crystal & space group & functional & calculated E$_{g}$ [eV] \\
\hline
Br$_{8}$Li$_{2}$NpPu & P$\bar{1}$ & r2SCAN+rVV10 & 0.76 \\